First-principles data

Q: What does r2SCAN+U give for RbCuPdF5 (Pnma)?
A: The average Bader volume per Rb atom is 24.8 Å^3, the average Bader volume per Cu atom is 8.8 Å^3, the average Bader volume per Pd atom is 17.4 Å^3 and the average Bader volume per F atom is 13.8 Å^3.

Q: What does r2SCAN give for Ba7Ta3O15 (P1)?
A: The average Bader volume per Ba atom is 23.5 Å^3, the average Bader volume per Ta atom is 9.4 Å^3 and the average Bader volume per O atom is 14.9 Å^3.

Q: What does r2SCAN+rVV10 give for Cs5As2Br12 (R-3m)?
A: The average Bader volume per Cs atom is 37.3 Å^3, the average Bader volume per As atom is 15.2 Å^3 and the average Bader volume per Br atom is 37.1 Å^3.

Task: estimate the r2SCAN+rVV10 result for BaAs3 (P21/c).
Answer: average Bader volume per Ba atom 28.0 Å^3 and average Bader volume per As atom 28.7 Å^3

Q: What does r2SCAN give for YTi3Fe8 (R3m)?
A: The average Bader volume per Y atom is 13.9 Å^3, the average Bader volume per Ti atom is 11.6 Å^3 and the average Bader volume per Fe atom is 15.2 Å^3.

Q: What does r2SCAN+U give for Rb2AcPuO6 (Fm-3m)?
A: The average Bader volume per Rb atom is 24.4 Å^3, the average Bader volume per Ac atom is 21.7 Å^3, the average Bader volume per Pu atom is 12.9 Å^3 and the average Bader volume per O atom is 16.0 Å^3.

Q: What does r2SCAN+rVV10 give for CsMnThS3 (Cmcm)?
A: The average Bader volume per Cs atom is 37.1 Å^3, the average Bader volume per Mn atom is 13.8 Å^3, the average Bader volume per Th atom is 21.4 Å^3 and the average Bader volume per S atom is 32.0 Å^3.

Q: What does r2SCAN+rVV10 give for RbBaNbS4 (P21/m)?
A: The average Bader volume per Rb atom is 28.7 Å^3, the average Bader volume per Ba atom is 27.1 Å^3, the average Bader volume per Nb atom is 14.1 Å^3 and the average Bader volume per S atom is 36.0 Å^3.

Task: estimate the r2SCAN result for ordered Sr0.5Ca0.5O (P4/mmm).
Answer: average Bader volume per Sr atom 16.0 Å^3, average Bader volume per Ca atom 12.6 Å^3 and average Bader volume per O atom 16.9 Å^3

Task: estimate the r2SCAN+rVV10 result for C2H8Cl5Hg2N (P21/c).
Answer: average Bader volume per N atom 10.4 Å^3, average Bader volume per H atom 5.5 Å^3, average Bader volume per Hg atom 21.3 Å^3, average Bader volume per C atom 9.9 Å^3 and average Bader volume per Cl atom 30.9 Å^3

Q: What does r2SCAN give for YZr2N3 (P-3m1)?
A: The average Bader volume per Y atom is 12.7 Å^3, the average Bader volume per Zr atom is 11.6 Å^3 and the average Bader volume per N atom is 13.6 Å^3.

Q: What does r2SCAN+U give for Tl3FeF6 (P21/c)?
A: The average Bader volume per Tl atom is 28.4 Å^3, the average Bader volume per Fe atom is 7.2 Å^3 and the average Bader volume per F atom is 14.7 Å^3.

Task: estimate the r2SCAN+rVV10 result for Cd3(TeO3)2Br2 (C2/m).
Answer: average Bader volume per Cd atom 16.1 Å^3, average Bader volume per Te atom 20.1 Å^3, average Bader volume per Br atom 35.2 Å^3 and average Bader volume per O atom 15.0 Å^3

Q: What does r2SCAN give for Rb2Be2Si2O7 (Pnn2)?
A: The average Bader volume per Rb atom is 25.6 Å^3, the average Bader volume per Be atom is 1.6 Å^3, the average Bader volume per Si atom is 2.7 Å^3 and the average Bader volume per O atom is 18.6 Å^3.

Q: What does r2SCAN give for Sc4V2Zn3C3 (C2/c)?
A: The average Bader volume per Sc atom is 10.9 Å^3, the average Bader volume per V atom is 10.5 Å^3, the average Bader volume per Zn atom is 22.9 Å^3 and the average Bader volume per C atom is 14.8 Å^3.

Q: What does r2SCAN+rVV10 give for Rb2Y2US6 (C2/m)?
A: The average Bader volume per Rb atom is 28.5 Å^3, the average Bader volume per Y atom is 14.5 Å^3, the average Bader volume per U atom is 19.6 Å^3 and the average Bader volume per S atom is 34.0 Å^3.

Task: estimate the r2SCAN result for Y3SnB (Pm-3m).
Answer: average Bader volume per Y atom 17.8 Å^3, average Bader volume per Sn atom 49.8 Å^3 and average Bader volume per B atom 23.2 Å^3

Task: estimate the r2SCAN result for Ti6Sb2P (P-62m).
Answer: average Bader volume per Ti atom 12.5 Å^3, average Bader volume per Sb atom 29.8 Å^3 and average Bader volume per P atom 21.8 Å^3

Task: estimate the r2SCAN+U result for Ba3AcMn2O8 (Amm2).
Answer: average Bader volume per Ba atom 22.3 Å^3, average Bader volume per Mn atom 7.3 Å^3, average Bader volume per Ac atom 21.8 Å^3 and average Bader volume per O atom 13.1 Å^3

Q: What does r2SCAN+rVV10 give for C10H2I2O2S2 (P21/c)?
A: The average Bader volume per C atom is 9.9 Å^3, the average Bader volume per H atom is 5.2 Å^3, the average Bader volume per O atom is 18.3 Å^3, the average Bader volume per S atom is 25.3 Å^3 and the average Bader volume per I atom is 45.2 Å^3.

Task: estimate the r2SCAN+rVV10 result for ordered CoTe1.5Se0.5 (C2/m).
Answer: average Bader volume per Co atom 11.6 Å^3, average Bader volume per Te atom 27.1 Å^3 and average Bader volume per Se atom 23.8 Å^3

Q: What does r2SCAN+rVV10 give for RbHgPdCl5 (C2/c)?
A: The average Bader volume per Rb atom is 27.6 Å^3, the average Bader volume per Hg atom is 24.9 Å^3, the average Bader volume per Pd atom is 17.6 Å^3 and the average Bader volume per Cl atom is 30.5 Å^3.

Task: estimate the r2SCAN+rVV10 result for C6H16Br2GeP2 (C2/c).
Answer: average Bader volume per Ge atom 25.3 Å^3, average Bader volume per C atom 12.0 Å^3, average Bader volume per P atom 11.4 Å^3, average Bader volume per H atom 6.3 Å^3 and average Bader volume per Br atom 38.8 Å^3

Task: estimate the r2SCAN result for AgPd2O4 (C2/m).
Answer: average Bader volume per Ag atom 20.1 Å^3, average Bader volume per Pd atom 12.1 Å^3 and average Bader volume per O atom 12.2 Å^3